First-principles data

orthorhombic Ba2Zn3Sn5 intermetallic (Ibam)
functional: r2SCAN
closest Zn–Sn contact distance: 2.68 Å
closest Ba–Sn contact distance: 3.59 Å

tetragonal CaAg4Au4 intermetallic (I4/mmm)
functional: r2SCAN
density of states at the Fermi level: 0.31 per eV per atom

tetragonal Mg3Rh4As (magnesium rhodium arsenide) (I4/mmm)
functional: r2SCAN
remark: metallic, and in good metals electrons carry most of the heat
Pugh ratio (K/G): 1.90
P-wave velocity V_P: 5.62 km s⁻¹
transverse sound velocity: 3.13 km s⁻¹
average speed of sound: 3.48 km s⁻¹
θ_D: 427 K
minimum lattice thermal conductivity κ_min: 1.1 W/(m·K)

tetragonal Rh5AuGa4 intermetallic (P4/mmm)
functional: r2SCAN
K_0: 204 GPa

cubic CaCu3Ni4O12 (calcium copper nickel oxide) (Im-3)
functional: r²SCAN+U
heat of formation: -1.10 eV atom⁻¹

orthorhombic Ca2Ir3Ga5 intermetallic (Ibam)
functional: r2SCAN
optical absorption per unit volume of a small spherical particle in water between 400 and 700 nm: 17 μm²/μm³
optical absorption per unit volume of a small spherical particle in water between 700 and 1350 nm: 7.0 μm²/μm³

monoclinic La2CuRhO6 (lanthanum copper rhodium oxide) (P2_1/m)
functional: r²SCAN+U
5d-projected electron count per La site in the occupied bands: 1.1
occupied La 5d band center relative to the Fermi level: -3.48 eV
4f-projected electron count per La site in the occupied bands: 0.2
occupied La 4f band center relative to the Fermi level: -2.45 eV
3d-projected electron count per Cu site in the occupied bands: 9.2
occupied Cu 3d band center relative to the Fermi level: -3.65 eV

hexagonal Zr6PdAl2 intermetallic (P-62m)
functional: r2SCAN
shear modulus G: 55.1 GPa
E: 142 GPa
Poisson's ratio: 0.29
density: 6.24 g/cm^3
inverse volume compressibility: 110 GPa
A^U: 0.02

Ca3OTe2 (C2/c)
functional: r²SCAN+rVV10
conduction-band effective mass: 0.97 m₀

orthorhombic Mg6Cu2Zn intermetallic (Immm)
functional: r2SCAN
unscreened free-electron (Drude) plasma energy: 5.49 eV
minimum unscreened plasma energy over polarizations: 4.90 eV
lowest plasmon frequency: 10.98 eV
localised surface plasmon Q factor (−ε_1/ε_2) for 633 nm light: 1.9
solar-weighted absorptance of an optically thick sample: 16 %
luminous transmittance of a 10 nm thick film: 22 %

monoclinic La2Mg3Sn2 intermetallic (C2/m)
functional: r2SCAN
mean interband ε″ (800–2500 nm): 25

tetragonal cadmium diarsenide (CdAs2) (P4_12_12)
functional: HSE06
computed band gap: 1.53 eV
experimental value: CdAs2 (tetragonal, I4122): band gap 1.0 eV

YScSbTe (R3m)
functional: r²SCAN+rVV10
optical absorption per unit volume of a small spherical particle in water between 400 and 700 nm: 12 μm²/μm³
optical absorption per unit volume of a small spherical particle in water between 700 and 1350 nm: 6.8 μm²/μm³

monoclinic molybdenum ferrite (Fe2MoO4) (C2/m)
functional: r²SCAN+U
hole effective mass at 5° from the a* axis: 3.4 m₀
hole effective mass along the b axis: 8.4 m₀
hole effective mass at 5 degrees from the crystallographic c direction: 9.7 m₀

RhPt8 (I4/mmm)
functional: r2SCAN
shear modulus G: 79.9 GPa
E: 217 GPa
Poisson's ratio: 0.36
density: 20.2 g/cm^3
inverse volume compressibility: 256 GPa
A^U: 0.54

triclinic Bi4O5F2 (P-1)
functional: r2SCAN
ΔE(VB1–VB2): 0.89 eV

monoclinic In3SnI5 (indium tin iodide) (P2_1/c)
functional: r²SCAN+rVV10
mean Bader effective charge Q_B of In: 0.64 e
mean Bader effective charge Q_B of Sn: 0.96 e
mean Bader effective charge Q_B of I: -0.58 e

tetragonal Ca2LaAg2 intermetallic (P4/mbm)
functional: r2SCAN
450 nm reflectance: 58 %
550 nm reflectance: 58 %
633 nm reflectance: 59 %
650 nm reflectance: 58 %

rhombohedral germanium(II) selenide (GeSe) (R-3m)
functional: r²SCAN+rVV10
conduction-band effective mass: 0.29 m₀

orthorhombic CaLaPdSi3 (calcium lanthanum palladium silicide) (Fmmm)
functional: r2SCAN
average QTAIM atomic volume of Ca: 14.1 Å^3
average QTAIM atomic volume of La: 22.1 Å^3
average QTAIM atomic volume of Pd: 25.5 Å^3
average QTAIM atomic volume of Si: 22.4 Å^3

monoclinic Pr4B4O11F2 (C2/c)
functional: HSE06
remark: 4f levels left out
computed E_g (direct): 6.86 eV

hexagonal Ba3Mn2ZrO9 (barium manganese zirconium oxide) (P6_3/mmc)
functional: r²SCAN+U
total magnetic moment per atom: 0.00 μ_B/atom

hexagonal digallium trisulfide (P6_1)
functional: r²SCAN shifted to the HSE06 gap
n_⊥c (λ = 589 nm): 2.44
n (E ∥ c, λ = 589 nm): 2.46

Yb4Ge3Si (Pmm2)
functional: r2SCAN
computed fundamental gap including spin–orbit effects: 0.00 eV

RbFe2AuBr8 (P-1)
functional: r²SCAN+U+rVV10
heat of formation: -0.76 eV atom⁻¹

orthorhombic Cs3TiF8 (cesium titanium fluoride) (Cmcm)
functional: r2SCAN
V_zz at the Ti nucleus: 0.82 ×10²¹ V/m²
Ti-site field-gradient asymmetry parameter: 0.09
size of the Ti NMR quadrupolar coupling C_Q: 4.91 MHz
max. NQR freq. (Ti): 1.05 MHz

MnZr(AsO4)2 (I-4m2)
functional: r²SCAN+U
size of the Zr NMR quadrupolar coupling C_Q: 1.47 MHz
max. NQR freq. (Zr): 0.441 MHz

orthorhombic SrPt3O6 (strontium platinum oxide) (Cmmm)
functional: r2SCAN
E_hull: 27 meV/atom
cohesive energy: 4.76 eV atom⁻¹
density: 10.33 g/cm^3
heat of formation with spin-orbit effects included: -1.190 eV atom⁻¹

tetragonal Nb2Pd9Cu intermetallic (P4/mmm)
functional: r2SCAN
C11: 282 GPa
C12: 153 GPa
C13: 159 GPa
C33: 264 GPa
C44: 106 GPa
C66: 104 GPa

cubic Cr12Al17 intermetallic (I-43m)
functional: r2SCAN
mean atomic volume: 14.8 Å³ per atom

monoclinic Nb2Mn3Ru intermetallic (C2/m)
functional: r2SCAN
PDOS(E_F) of niobium 4d orbitals per eV per atom of Nb: 1.36
PDOS(E_F) of manganese 3d orbitals per eV per atom of Mn: 0.71
PDOS(E_F) of ruthenium 4d orbitals per eV per atom of Ru: 0.59

orthorhombic BaSbAs (Amm2)
functional: r²SCAN+rVV10
mean Bader effective charge Q_B of Ba: 1.30 e
mean Bader effective charge Q_B of Sb: -0.52 e
mean Bader effective charge Q_B of As: -0.79 e